Mo(CO)6 adsorbed on a full inhibitor layer of methanesulfonic acid (bound by MeSO3H + OH* → CH3SO3* + H2O; 3.4 per nm²) on amorphous SiO2 with 4.1 OH per 100 Å² of surface (1.45 nm² supercell) was studied in transition-state theory on rev-vdW-DF2//r²SCAN+rVV10 (remark: not checked against measurements; one patch of a glass that a learned potential made; the slab has a lower form; with estimated vibrations), where its Arrhenius parameter E_a of molecular desorption at 250 °C equals 0.37 eV, its decadic logarithm of the molecular desorption rate constant in s⁻¹ at 150 °C equals 12.0 and its decadic logarithm of the molecular desorption rate constant in s⁻¹ at 250 °C equals 12.8.